First-principles data

formula  space group  functional  cell volume per atom [Å^3/atom]
rhombohedral CdSn4Se5  R-3m  r²SCAN  26.5
Ag5Cu2  I4/mmm  rMS-RPBEl  15.6